Calculated properties

Compound & Case & Functional & Remark & Result \\
\hline
amorphous InGaZnO4 (cooled at 270 K/ps) & O atom (bonded to 2 In and 1 Ga; to 2 In, 1 Ga and 1 Zn without the defect; 3.37 Å from the defect) at an O vacancy (charge +2; the missing O was bonded to 2 In and 1 Ga; nearest metals Ga at 2.1 Å, In at 2.4 Å, In at 2.8 Å, Ga at 3.5 Å and In at 3.8 Å) & DFT-r2SCAN & not checked against measurements; a learned potential made the glass; includes a lasting rearrangement of the glass; without the cell's charged background, about 0.2 eV higher per unit of positive charge; with the core hole its sign may differ & initial-state O 1s binding-energy shift (relative to its element's mean in the defect-free film) 0.35 eV; initial-state O 1s binding-energy shift (relative to the same atom without the defect) 0.49 eV \\
Si2H6 adsorbed on bare α-quartz SiO2(0001), closed by siloxane bridges & coverage 0.70 per nm², intact & rev-vdW-DF2//r2SCAN+rVV10 & not checked against measurements & adsorption energy (negative if bound) -0.23 eV \\
interstitial O$_2$ in a-InGaZnO with In:Ga:Zn = 1:1:4 & averaged over void-adjacent sites & HSE06 (relaxed in HSE06) & a learned potential made the glass; not checked against measurements, and a related check on crystals missed & effective correlation energy U 0.49 eV \\